Al2B3N5 (space group Imm2, no. 44), +1% biaxial strain in the (001) plane | PET-OMAD-S+D3(BJ) (machine-learned potential) | atomic volume 7.6 Å³ per atom
AlGa2Ir3 (space group P4/mmm, no. 123), +0.75% biaxial strain in the (001) plane | SevenNet-0 (machine-learned potential) | atomic volume 14.2 Å³ per atom
Se2Te (space group C2, no. 5) | optPBE-vdW (remark: doubtful: it relaxed to a cell whose proportions differ from the given one's by over 8%) | calculated direct band gap 0.568 eV
ZrRhNiZn (space group F-43m) | r2SCAN meta-GGA | atomic volume 14.7 Å³ per atom